DFT results

monoclinic HfO2 (space group P21/c), B on Hf's site, charge 0, spin 1/2, about C1 symmetry, nucleus: Hf with 7 O at 2.03 to 2.25 Å, 4.22 Å from the atom with the most spin by hybrid DFT (HSE06) (remark: the isotropic part lacks core polarization) → principal ¹⁷⁷Hf hyperfine value (smallest in size) 25.9 MHz, principal ¹⁷⁷Hf hyperfine value (middle in size) 26.1 MHz, principal ¹⁷⁷Hf hyperfine value (largest in size) 40.8 MHz